Computed values

| crystal | system | functional | remark | shortest adsorbate-to-substrate Ir–Si bond distance [Å] | shortest adsorbate-surface Ir-Ir bond length [Å] | shortest adsorbate-to-substrate Cl–Si bond distance [Å] | max. Ir-Cl bond length (adsorbate) [Å] |
|---|---|---|---|---|---|---|---|
| IrCl3 adsorbed on Si-terminated IrSi(011) (axes b < a < c) precovered with 3.8 N(CH3)2 per nm² | in-plane cell area 1.57 nm² | rev-vdW-DF2 | the layer rearranges into a higher form than its reference, and a lower one may exist; an adsorbed state may be short-lived; it may split as it lands | 2.22 | 2.73 | 2.18 | 2.72 |